## tetragonal Sc₂MoMn(110) surface in P4mm, No. 99, slab thickness = 6.4 Å
HISS results
mean density of states in a window of roughly ±0.2 eV centred on EF: 0.591 states/eV per atom

## TiPSe, (001)-oriented film, thickness: approx. 12 Å, indexing: ordered cell
SOGGA results
mean density of states in a window of roughly ±0.2 eV centred on EF: 0.455 states/eV per atom

## cubic ZrIrPdAl(110) surface in F-43m, No. 216, slab thickness = 9.0 Å
DFT-PBEsol results
mean density of states in a window of roughly ±0.2 eV centred on EF: 0.627 states/eV per atom

## Ag₂Sn, (100)-oriented film, approximately 7 Å thick, with In on the outermost Sn sites
HISS results
remark: doubtful
mean density of states in a window of roughly ±0.2 eV centred on EF: 0.302 states/eV per atom